- CsZnAs in Cmcm: r2SCAN+rVV10 ρ_calc 4.22 g/cm³, atomisation energy per atom 2.29 eV/atom
- Ag3HgAsO4 in P1: r²SCAN ρ_calc 7.92 g/cm³, ΔE vs. competing phases -20 meV atom⁻¹, atomisation energy per atom 3.31 eV/atom
- As2CsRh2 in I4/mmm, #139: r2SCAN+rVV10 ρ_calc 6.92 g/cm³, ΔE vs. competing phases -138 meV atom⁻¹, atomisation energy per atom 4.43 eV/atom, N(EF) 0.28 per eV per atom
- BaH3Pd in Pm-3m, #221: GGA-PBE ρ_calc 6.45 g/cm³, ΔE vs. competing phases -29 meV atom⁻¹, atomisation energy per atom 2.95 eV/atom, N(EF) 0.16 per eV per atom
- B2Li2S5 in Cmcm, #63: r²SCAN ρ_calc 1.82 g/cm³, ΔE vs. competing phases 7 meV atom⁻¹, atomisation energy per atom 4.19 eV/atom
- CuHfS5Ta in Cmc2_1, #36: r2SCAN+rVV10 ρ_calc 5.72 g/cm³, ΔE vs. competing phases 51 meV atom⁻¹, atomisation energy per atom 5.52 eV/atom
- AcISe in P4/nmm, #129: vdW-DF-cx ρ_calc 6.88 g/cm³, ΔE vs. competing phases 49 meV atom⁻¹
- BiNaTe2 in R-3m, #166: r2SCAN+rVV10 ρ_calc 6.26 g/cm³, ΔE vs. competing phases -62 meV atom⁻¹, atomisation energy per atom 2.82 eV/atom